With optB88-vdW, we obtain for Mo3WS8 (Imm2) (+2% biaxial strain in the (010) plane) an energy relative to the unstrained cell of 12.08 meV/atom and a mean in-plane stress, positive in tension of 5.072 GPa. Calculations on In3Ga2P5 (R3m) (+1.5% uniaxial strain along [11-20], other dimensions held) with PET-OMat-S (machine-learned potential) yield an energy relative to the unstrained cell of 1.858 meV/atom and a uniaxial stress, positive in tension of 1.636 GPa.